Simulation summary

At the r2SCAN+rVV10 level, Ca4 Cl2 Se3 (space group C2/m) shows a ΔEf of -2.44 eV per atom. At the DFT (r2SCAN) level, Mg4 O5 V1 (space group I4/m) (start: r²SCAN) shows a r²SCAN bandgap before the G₀W₀ correction of 2.04 eV.